Calculations on an ordered alloy with In on 1 of 16 Cu sites in Cu (Fm-3m) (neutral Cu15In cell of symmetry Im-3m) with RPBE yield an average cell edge a reduced to the host unit cell of 3.737 Å.

With RPBE, we obtain for an ordered alloy with tin at a site fraction x = 1/16 on the germanium sublattice of germanium (Fd-3m) (neutral Ge15Sn cell of symmetry F-43m) an average cell edge a reduced to the host unit cell of 5.880 Å.

Calculations on an ordered alloy with phosphorus at a site fraction x = 1/16 on the molybdenum sublattice of molybdenum (Im-3m) (neutral Mo15P cell of symmetry Pm-3m) with RPBE yield an average cell edge a reduced to the host unit cell of 3.158 Å.

Calculations on an ordered alloy with rhodium at a site fraction x = 1/16 on the ruthenium sublattice of elemental ruthenium (P63/mmc) (neutral Ru15Rh cell of symmetry P-6m2) with r2SCAN yield an average cell edge a reduced to the host unit cell of 2.704 Å and a c_avg (host-cell basis) of 4.264 Å.

With RPBE, we obtain for an ordered alloy with ruthenium at a site fraction x = 1/16 on the tungsten sublattice of wolfram (Im-3m) (neutral W15Ru cell of symmetry Pm-3m) an average cell edge a reduced to the host unit cell of 3.188 Å.